Computed values

At the HSE06 level, CdK4P2 (space group R-3m, #166) shows a calculated band gap of 1.47 eV.